DFT results

Formula & Symmetry & Functional & Result \\
\hline
SnGeSi6 & P-42m & PET-OMAD-S (machine-learned potential) & shear modulus (Hill average) 41.43 GPa; Young's modulus (Hill average) 105.3 GPa; elastic constant C11 116.0 GPa; elastic constant C12 58.26 GPa; elastic constant C13 56.53 GPa; elastic constant C33 115.9 GPa \\
Mg$_{4}$CdS$_{5}$ & I-4m2 & PET-OMAD-S (machine-learned potential) & shear modulus (Hill average) 17.19 GPa; Young's modulus (Hill average) 46.84 GPa; elastic constant C11 85.27 GPa; elastic constant C12 35.04 GPa; elastic constant C13 50.41 GPa; elastic constant C33 68.12 GPa \\
RbY2TlS4 & P-6m2 & BEEF-vdW & shear modulus (Hill average) 24.75 GPa; Young's modulus (Hill average) 62.15 GPa; elastic constant C11 80.54 GPa; elastic constant C12 25.95 GPa; elastic constant C13 22.89 GPa \\
KIrS$_{2}$ & P-3m1 & PET-MAD-S 1.6 (machine-learned potential) & shear modulus (Hill average) 34.44 GPa; Young's modulus (Hill average) 88.56 GPa; elastic constant C11 135.1 GPa; elastic constant C12 48.30 GPa; elastic constant C13 39.96 GPa; elastic constant C33 101.0 GPa \\